- α-Al2O3, at a pressure of 15 GPa: GGA-PBE lowest zone-center optical phonon frequency (negative if imaginary) 314.8 cm^-1, average electronic part of the relative permittivity 3.219; vs experiment: Al2O3 (R-3c) at ambient pressure: electronic permittivity 3.1 (single crystal, 300 K)
- LiCl (space group P63mc, No. 186): CHGNet 0.3.0 (machine-learned potential) lowest zone-center optical phonon frequency (negative if imaginary) 58.35 cm^-1
- CaSrZr2O6 (space group P4/mmm, No. 123): rigid-ion Morse (force field) lowest zone-center optical phonon frequency (negative if imaginary) -84.72 cm^-1
- Mg2CdZnSe4 (space group Pm, No. 6): GGA-PBE lowest zone-center optical phonon frequency (negative if imaginary) 41.90 cm^-1, average electronic part of the relative permittivity 5.817
- WGe3O8 (space group C2): DFT-LDA lowest zone-center optical phonon frequency (negative if imaginary) 64.23 cm^-1
- ordered Hf0.5Zr0.5O2 (space group P-4m2, No. 115): GGA-PBE lowest zone-center optical phonon frequency (negative if imaginary) 54.28 cm^-1, average electronic part of the relative permittivity 5.256
- InGa2Sb3 (space group P3m1): PET-OMAD-S (machine-learned potential) lowest zone-center optical phonon frequency (negative if imaginary) 31.26 cm^-1
- GaAlNP (space group R3m, No. 160): PET-OMat-S (machine-learned potential) lowest zone-center optical phonon frequency (negative if imaginary) 116.3 cm^-1